DFT results

Germanium substituting for tin in trigonal SnB<sub>2</sub>O<sub>3</sub>F<sub>2</sub> [P31m, No. 157] (1 in 8) was studied in r²SCAN+rVV10, where its substitution energy equals 0.8 eV.
Within hybrid DFT (HSE06), germanium substituting for copper in stannite ZnCu<sub>2</sub>SiTe<sub>4</sub> (1 in 10) (remark: doubtful) is found to have a substitution energy of 2.5 eV.
S substituting for P (site 1 of 2) in Al3P2Sb [P3m1] (1 in 18) was studied in hybrid DFT (HSE06) (remark: doubtful: it includes the strain energy of another functional's geometry), where its substitution energy equals 0.5 eV.
Silver substituting for mercury in tetragonal HgMgSi<sub>2</sub>P<sub>4</sub> [I-4, No. 82] (1 in 5) was studied in hybrid DFT (HSE06) (remark: doubtful: it includes the strain energy of another functional's geometry), where its substitution energy equals 0.9 eV.
Within MACE-MPA-0 (machine-learned potential), Si substituting for Al in Fe2CoAl [Pmmm] (1 in 8) is found to have a substitution energy of -0.3 eV.
Within DFT-PBEsol, tellurium substituting for sulfur (next to 2 Sn and 1 Zr) in monoclinic Sn<sub>3</sub>ZrS<sub>4</sub>Se<sub>4</sub> [C2/m, No. 12] (1 in 8) is found to have a substitution energy of 0.7 eV.
Gallium substituting for germanium in cubic scandium rhodium germanide (Sc<sub>4</sub>Rh<sub>7</sub>Ge<sub>6</sub>) [Im-3m, No. 229] (1 in 12) was studied in DFT (r2SCAN), where its substitution energy equals 0.3 eV.
Palladium substituting for germanium in orthorhombic magnesium germanium nitride (1 in 8) was studied in DFT-PBEsol, where its substitution energy equals 5.6 eV.
Rhodium substituting for indium in fluorite-type In<sub>2</sub>Pt (1 in 16) was studied in WC (remark: doubtful: it includes the strain energy of another functional's geometry), where its substitution energy equals 1.1 eV.
Ti substituting for V in VMnCoSi [F-43m] (1 in 8) was studied in BEEF-vdW (remark: doubtful: it includes the strain energy of another functional's geometry), where its substitution energy equals -0.6 eV.
Hafnium substituting for cobalt in B2 GaCo (1 in 16) was studied in rev-vdW-DF2 (remark: doubtful: it includes the strain energy of another functional's geometry), where its substitution energy equals 1.1 eV.
Silver substituting for aluminum in zinc-blende aluminium nitride (1 in 27) was studied in DFT-PBEsol, where its substitution energy equals 7.4 eV.